Computed values

Formula; Space group; System; Theory; Result; experiment
rock-salt indium arsenide; Fm-3m; under uniaxial strain of -3% in the [110] direction; DFT (LDA); "density of states within about 0.2 eV of the Fermi energy 0.559 states/eV per atom; average band velocity magnitude at EF 8.535 10⁵ m/s"; -
YCu4Ga2; I4/mmm; lattice parameters set to YCu4Al2 values; hybrid DFT (HSE06); density of states within about 0.2 eV of the Fermi energy 0.251 states/eV per atom; -
SrMgIn4Pd2; Immm; -; optB86b-vdW; density of states within about 0.2 eV of the Fermi energy 0.399 states/eV per atom; -
L12 MnNi3; Pm-3m; -; MVS; "density of states within about 0.2 eV of the Fermi energy 0.721 states/eV per atom; average band velocity magnitude at EF 3.557 10⁵ m/s; spin polarisation in the vicinity of the Fermi level -56.19 %; highest spin moment of any atom 3.559 μ_B"; ordered moment 3.2 μB (for Mn, ordered alloy)
Sc3Ir2Ag; Cmmm; -; DFT (r2SCAN); "density of states within about 0.2 eV of the Fermi energy 0.481 states/eV per atom; intraband plasma frequency ωp (isotropic average) 5.043 eV; direction-averaged ρλ 11.60 10⁻¹⁶ Ω m²"; -
GaB3As2BiSb; Cm; -; DFT (LDA); density of states within about 0.2 eV of the Fermi energy 0.087 states/eV per atom; -
Zr3MoW2Si3; Amm2; -; hybrid DFT (HSE06); density of states within about 0.2 eV of the Fermi energy 0.684 states/eV per atom; -
Ca2FeWO6; Fm-3m; -; DFT (PBEsol); "density of states within about 0.2 eV of the Fermi energy 0.176 states/eV per atom; spin polarisation in the vicinity of the Fermi level -99.01 %; highest spin moment of any atom 3.567 μ_B"; -